DFT results

| compound | symmetry | case | method | remark | engineering shear strain at peak shear stress [%] |
|---|---|---|---|---|---|
| Al2Pt | Fm-3m, #225 | C1 fluorite lattice, fully relaxed shear along [1-10] on the (110) plane | r²SCAN | not checked against measurements; in r2SCAN an instability sets in before the peak; the crystal gives way abruptly | 42.9 |